{"compound": "Cu2SiSe3", "space_group": "Cc, No. 9", "method": "r2SCAN+rVV10", "rigidity modulus [GPa]": 32, "E-modulus [GPa]": 83}
{"compound": "D019 AlLa3", "method": "r2SCAN meta-GGA", "rigidity modulus [GPa]": 20.2, "E-modulus [GPa]": 52}
{"compound": "NbTaO4", "space_group": "P2_1, No. 4", "method": "r2SCAN meta-GGA", "rigidity modulus [GPa]": 88, "E-modulus [GPa]": 236}
{"compound": "CrFeMgO4", "space_group": "Imma, No. 74", "method": "r2SCAN+U", "rigidity modulus [GPa]": 75, "E-modulus [GPa]": 198}
{"compound": "RhRu", "space_group": "P-6m2, No. 187", "method": "r2SCAN meta-GGA", "rigidity modulus [GPa]": 148, "E-modulus [GPa]": 384}
{"compound": "sodium hexafluorocobaltate(III) (Na3CoF6)", "space_group": "P2_1/c, No. 14", "method": "r2SCAN+rVV10", "rigidity modulus [GPa]": 32, "E-modulus [GPa]": 82}
{"compound": "Ti2ZrN", "space_group": "C2/m, No. 12", "method": "r2SCAN meta-GGA", "rigidity modulus [GPa]": 79, "E-modulus [GPa]": 201}
{"compound": "CuSbTe", "space_group": "Pbcn, No. 60", "method": "r2SCAN meta-GGA", "rigidity modulus [GPa]": 24, "E-modulus [GPa]": 61.4}
{"compound": "HfSc4N4", "space_group": "R-3m, No. 166", "method": "r2SCAN meta-GGA", "rigidity modulus [GPa]": 96, "E-modulus [GPa]": 240}
{"compound": "Ni2BaSi2", "space_group": "Cmcm, No. 63", "method": "r2SCAN meta-GGA", "rigidity modulus [GPa]": 40, "E-modulus [GPa]": 102}
{"compound": "Heusler InPt2Sc", "method": "r2SCAN+rVV10", "rigidity modulus [GPa]": 28.6, "E-modulus [GPa]": 81.1}
{"compound": "dolomite-type BaTi(BO3)2", "space_group": "R-3", "method": "r2SCAN meta-GGA", "rigidity modulus [GPa]": 47, "E-modulus [GPa]": 124}